{"formula": "KNa2GdBr6", "sg": "R3", "xc": "r²SCAN+rVV10, an upper bound", "depth of the polar well [meV per atom]": 78.0, "barrier to reversing the polarisation [meV per atom]": 98.7}
{"formula": "CuMg2AlSe4", "sg": "I-42m", "xc": "r²SCAN, an upper bound", "depth of the polar well [meV per atom]": 0.0, "barrier to reversing the polarisation [meV per atom]": 0.0}
{"formula": "K2MnBr5", "sg": "I4mm, No. 107", "xc": "r²SCAN+rVV10, an upper bound", "depth of the polar well [meV per atom]": 104.4, "barrier to reversing the polarisation [meV per atom]": 104.4}
{"formula": "Cu2MgSiSe4", "sg": "Pmn21, No. 31", "xc": "r²SCAN, an upper bound", "depth of the polar well [meV per atom]": 227.3}
{"formula": "ordered Mg0.2Zn0.8Se", "sg": "P3m1, No. 156", "xc": "r²SCAN, an upper bound", "depth of the polar well [meV per atom]": 139.1, "barrier to reversing the polarisation [meV per atom]": 193.5}
{"formula": "BiCdO3", "sg": "R3", "xc": "r²SCAN, an upper bound", "depth of the polar well [meV per atom]": 53.4}